Calculations on diffusion of the pair of substitutional S and a vacancy on Al sites along the (211) twin boundary in θ-CuAl2 with PBEsol (remark: not checked against measurements) yield a point-defect segregation energy from bulk CuAl₂ (negative if exothermic) of -0.57 eV.